Computed values

Task: estimate the r2SCAN+rVV10 result for PtSe₅Y₂ (No. 164).
Answer: volume 27.6 Å³/atom

Q: What does r2SCAN+rVV10 give for P₅Ti₂V₃ (No. 187)?
A: The volume is 14.7 Å³/atom.